Computed values

According to r2SCAN+rVV10, hexafluoroacetylacetone (enol) adsorbed on bare β-Ga2O3(010) (coverage 0.73 per nm², intact) (remark: the surface is metastable, as it has a lower form; at best metastable, as a reacted form is lower in r2SCAN+rVV10; a bond of the surface opens) has a net Bader charge on the adsorbate of -0.14 e and a vacuum level shift on adsorption of -0.20 eV. According to rev-vdW-DF2, OH on Cp-precovered Mo(110) (2.3 Cp/nm²) (1.75 nm² cell) has a net Bader charge on the adsorbate of -0.66 e, a work function change on adsorption of -0.05 eV and a highest harmonic wavenumber of the adsorbate of 3597 cm-1. At the r2SCAN+rVV10 level, N2O adsorption on TiN(111) carrying a complete O overlayer in the positions of the next N plane (coverage 1.08 per nm², intact) (remark: an idealized termination; at best metastable, as a reacted form is lower in r2SCAN+rVV10) shows a net Bader charge on the adsorbate of 0.00 e and a work function change on adsorption of -0.02 eV. At the r2SCAN+rVV10 level, 1,4-di-tert-butyl-1,4-diazabutadiene adsorbed on hydroxylated α-Al2O3(0001), with 15.3 bridging OH per nm² (coverage 0.73 per nm², intact) shows a net Bader charge on the adsorbate of 0.01 e and a vacuum level shift on adsorption of 0.05 eV. According to r2SCAN+rVV10, TiF4 on unpassivated NiSi(010) in Pnma notation (short axis = b) (coverage 0.89 per nm², intact) (remark: partly dissociated, with a bond stretched by over 18%; the thin slab distorts; the surface is metastable, as it has a lower form) has a net Bader charge on the adsorbate of -1.16 e, a work function change on adsorption of 0.27 eV and a magnitude of the adsorbate's Hirshfeld spin moment of 0.75 μB. According to r2SCAN+rVV10, bis(1-dimethylamino-2-propoxo)copper adsorbed on α-cristobalite SiO2(101) with 4.9 single silanols per nm² (coverage 0.61 per nm², intact) has a net Bader charge on the adsorbate of 0.17 e, a vacuum level shift on adsorption of -1.28 eV and a magnitude of the adsorbate's Hirshfeld spin moment of 0.94 μB. According to r2SCAN+rVV10, GaEt3 adsorbed on a free sheet of graphene (coverage 0.77 per nm², intact) has a net Bader charge on the adsorbate of -0.01 e and a work function change on adsorption of 0.08 eV. At the rev-vdW-DF2 level, cyclo[C(C(C)(CH))CHCHC(CH2)CHCH] adsorbed on Ru(0001) shows a net Bader charge on the adsorbate of -1.26 e, a work function change on adsorption (one adsorbate per 1.59 nm²) of -0.68 eV and a highest harmonic wavenumber of the adsorbate of 3086 cm-1.